1. hydrogen-terminated Si(001)-2×1 surface, in-plane strain −1.5% (positive = tensile), neutral Ge atom on Si's site, 2.29 nm² supercell: r2SCAN+rVV10 average germanium–host bond length in the first atomic layer of the surface 2.40 angstrom, mean Ge–host bond distance with Ge in the 2nd atomic layer 2.38 angstrom, mean length of the Ge atom's bonds to the host (in the third atomic layer (between the dimer rows)) 2.40 Å, mean length of the Ge atom's bonds to the host (in the third atomic layer (under a dimer row)) 2.37 Å, mean length of the Ge atom's bonds to the host (in the fourth atomic layer (between the dimer rows)) 2.39 Å, mean length of the Ge atom's bonds to the host (in the fourth atomic layer (under a dimer row)) 2.35 Å